Calculated properties

Cs₈P₂S (Immm) was studied in r2SCAN+rVV10, where its electron effective mass equals 0.42 m_e.